According to r2SCAN meta-GGA, ordered Rb₀.₂₅K₀.₅Na₀.₂₅Br (P2/m, #10) (+1.5% biaxial strain parallel to (001)) (remark: without LO-TO splitting) has a highest optical phonon frequency at Γ of 145 1/cm.
At the GGA-PBEsol level, α-Li$_2$O (+2.4% uniaxial deformation along [110]) shows a calculated min. direct gap of 5.234 eV.
At the r2SCAN meta-GGA level, rhombohedral MgCN$_2$ (R$\bar{3}$m) shows an orientation-averaged phonon thermal conductivity at 300 K of 27.23 W m⁻¹ K⁻¹, a basal-plane (⊥ c) lattice thermal conductivity at T = 300 K of 25.44 W m⁻¹ K⁻¹ and a lattice thermal conductivity κ$_L$ along c at 300 K of 30.82 W m⁻¹ K⁻¹.
According to GGA-PBEsol, orthorhombic Ce$_2$Fe$_3$CoP$_4$ (C222) has an arithmetic mean of the Voigt and Reuss shear moduli of 81.88 GPa, an E$_{Hill}$ of 202.5 GPa, a largest normal-mode wavenumber at the simulation cell's Brillouin-zone center of 434.6 1/cm, a Poisson's ratio (Hill) of 0.236, a longitudinal acoustic velocity (polycrystalline average) of 5.693 km/s and a speed of sound (shear waves, polycrystal) of 3.344 km/s.
According to HSE06+D3(BJ), monoclinic W$_3$MoS$_4$O$_4$ (Pm) (-3% strain along the [100] axis, no transverse cell relaxation) has a calculated min. direct gap of 1.911 eV.
According to PET-OMat-S (machine-learned potential), monoclinic SrCaSn$_2$Te$_3$S (Pm) has a speed of sound (shear waves, polycrystal) of 1.904 km/s and a Debye temperature from elastic wave velocities of 195.5 K.
At the MACE-MPA-0 (machine-learned potential) level, monoclinic Zr$_4$CO (P2/m) shows an arithmetic mean of the Voigt and Reuss shear moduli of 65.54 GPa, an E$_{Hill}$ of 170.3 GPa, a Poisson's ratio (Hill) of 0.299, a longitudinal acoustic velocity (polycrystalline average) of 5.885 km/s, a speed of sound (shear waves, polycrystal) of 3.149 km/s and a Debye temperature from elastic wave velocities of 411.7 K.
At the PET-MAD-S 1.6 (machine-learned potential) level, tetragonal Fr$_2$WOCl$_5$ (I4mm) (+2% isotropic strain within the (001) plane) (remark: without LO-TO splitting) shows a highest optical phonon frequency at Γ of 970 1/cm.
At the r²SCAN+D3(BJ) level, monoclinic P (P2/m) (+0.5% uniaxial deformation along [010]) shows an energy relative to the unstrained structure of 0.277 meV per atom and a uniaxial normal stress (compression negative) of 0.895 GPa.
At the WC level, monoclinic LuScCF$_2$ (C2/m) (remark: doubtful: it includes the strain energy of another functional's geometry) shows a formation enthalpy of -2.51 eV per atom.
At the optPBE-vdW level, cubic La$_2$Rh (Fm$\bar{3}$m) shows a calculated band gap of 0.00 eV.
According to rVV10, monoclinic Ca$_3$PbTe$_2$Br$_4$ (Pm) has a compression modulus of 23 GPa.
At the r²SCAN+D3(BJ) level, triclinic GaBrI$_2$ (P$\bar{1}$) shows a V/N of 39.2 A^3/atom.
According to HISS+SOC, monoclinic AgZnInS$_3$ (Cm) has a calculated band gap of 2.11 eV.
At the EV93 level, Li2YScSe3S (Pm) shows a direction-averaged hole mass m$_h$ (harmonic mean) of 0.589 m_e.
According to GGA-PBEsol, cubic LuPd$_2$Sn (Fm$\bar{3}$m) ([001]–[110] shear strain: +0.75%) has a density of states N(E) averaged over approximately E$_F$ ± 0.2 eV of 0.436 states/eV per atom, a mean carrier speed at the Fermi energy of 5.703 10⁵ m/s, a Drude ħω_p (rms average over x, y and z) of 4.752 eV, a direction-averaged ρλ of 13.68 10⁻¹⁶ Ω m², an energy relative to the unstrained structure of 0.145 meV per atom and a σ$_{shear}$ of 0.335 GPa.
At the GAM level, CoNiCu (Imm2) shows a magnetic moment of 0.82 Bohr magnetons per atom.
At the EV93 level, monoclinic NbSeS$_4$ (C2/c) shows a density of states N(E) averaged over approximately E$_F$ ± 0.4 eV of 0.328 states/eV per atom.
At the r2SCAN meta-GGA level, tetragonal AuCuGa$_2$Se$_4$ (I$\bar{4}$) (remark: without LO-TO splitting) shows a highest optical phonon frequency at Γ of 249 1/cm.
At the GGA-PBEsol level, tetragonal Mg$_2$ScSn (P4/mmm) (under 6 GPa pressure) shows a V/N of 19.5 A^3/atom.
According to r2SCAN meta-GGA, monoclinic AgCdCl$_3$ (C2/m) has a compression modulus of 28 GPa.
According to HSE06 hybrid DFT, tetragonal ordered Ge$_{0.75}$Si$_{0.25}$ (P$\bar{4}$m2) (+3% uniaxial deformation along [001]) has a calculated min. direct gap of 1.328 eV.
According to TASK, the lanthanum scandium tantalum oxide LaScTa₂O₈ (C2) has a calculated min. direct gap of 4.876 eV.
According to HSE06 hybrid DFT, half-Heusler ScPtSb (F-43m) (-2% biaxial strain in the (110) plane) has a calculated band gap of 0.82 eV.